harmonic transition-state theory on r²SCAN+rVV10//rev-vdW-DF2 predicts that the reaction NH3* → NH2* + H* on Ru(0001) precovered with 2.9 PF3 per nm² (1.02 nm² cell) (remark: the same calculation in rev-vdW-DF2 missed its lab check on clean surfaces' barriers; any barrier to entering the layer is left out) has a log₁₀ of the reaction probability per gas-surface collision at 300 °C, without blocking by the layer of -1.0.

harmonic transition-state theory on RPBE//rev-vdW-DF2 predicts that the reaction MoH2(EtCp)2* → MoH2(EtCp)* + (EtCp)* on Mo(110) precovered with 9.1 CO per nm² (1.75 nm² of surface per periodic cell) (remark: the barrier may be far too high, as the path may not begin at the reactant's lowest pose; the barrier may be far too high, as the top wasn't joined to the reactant; no saddle, as the path falls straight to the products; may be too fast, as any rise to the separated fragments isn't counted) has a log₁₀ of the reaction probability per gas-surface collision at 300 °C, without blocking by the layer of -28.2.

harmonic transition-state theory on r²SCAN+rVV10//rev-vdW-DF2 predicts that the elementary step (CH$_{3}$)$_{3}$CNH$_{2}$* → CH$_{3}$C(CH$_{2}$)(CH$_{3}$)NH$_{2}$* + H* on F-covered Rh(111) with 9.9 preadsorbed F atoms per nm² (1.01 nm² of surface per periodic cell) (remark: the same calculation in rev-vdW-DF2 missed its lab check on clean surfaces' barriers; any barrier to entering the layer is left out; the slab's lower magnetic state isn't used; may be too fast, as any rise to the separated fragments isn't counted) has a log₁₀ of the reaction probability per gas-surface collision at 300 °C, without blocking by the layer of 0.0.

harmonic transition-state theory on RPBE//rev-vdW-DF2 predicts that the reaction Sc(MeCp)3* → Sc(MeCp)2* + (MeCp)* on Al/Sc-terminated Al3Sc(111) precovered with 15.3 Al per nm² (2.03 nm² of surface per periodic cell) (remark: the barrier may be too high, as the path starts above the reactants' lowest state; only an estimate, as no saddle converged; may be too fast, as any rise to the separated fragments isn't counted) has a log10 of the reactive sticking coefficient at 300 °C of -19.5.

harmonic transition-state theory on RPBE//rev-vdW-DF2 gives cleavage of MoO$_{2}$Cl$_{2}$* into MoO$_{2}$Cl* + Cl* on a tetragonal MoSi$_{2}$(112) slab terminated by Si and pre-covered by 4.0 N(CH$_{3}$)$_{2}$ per nm² (1.24 nm² of surface per periodic cell) (remark: the saddle has no imaginary mode on a rigid slab; the surface itself rearranges; any barrier to entering the layer is left out; may be too fast, as any rise to the separated fragments isn't counted) a log₁₀ of the reaction probability per gas-surface collision at 300 °C, without blocking by the layer of -7.8.

harmonic transition-state theory on r²SCAN+rVV10//rev-vdW-DF2 gives the reaction Ir(C2H4)2(Cp)* → Ir(C2H4)2* + (Cp)* on Ir(111) precovered with 7.4 O per nm² (1.61 nm² of surface per periodic cell) (remark: the same calculation in rev-vdW-DF2 missed its lab check on clean surfaces' barriers; the barrier may be far too high, as the path may not begin at the reactant's lowest pose; any barrier to entering the layer is left out; DFT didn't follow the whole path; may be too fast, as any rise to the separated fragments isn't counted) a log₁₀ of the reaction probability per gas-surface collision at 300 °C, without blocking by the layer of -5.8.

harmonic transition-state theory on rev-vdW-DF2 gives the reaction Cu(dmap)2* → Cu(CH3N(CH3)CH2C(CH3)O)(dmap)* + H* on Al/Cu-terminated θ-CuAl2(101) (dmap: 1-dimethylamino-2-propoxide) (remark: this method missed its lab check on barriers; the barrier may be far too high, as the path may not begin at the reactant's lowest pose; it probably has a faster way to split) a log10 of the reactive sticking coefficient at 300 °C of 0.0.

harmonic transition-state theory on RPBE//rev-vdW-DF2 gives the reaction NiCp(NO)* → Ni(NO)* + (Cp)* on Si-terminated NiSi2(111) precovered with 5.2 I per nm² (1.15 nm² of surface per periodic cell) (remark: may be too fast, as any rise to the separated fragments isn't counted) a log₁₀ of the reaction probability per gas-surface collision at 300 °C, without blocking by the layer of -23.3.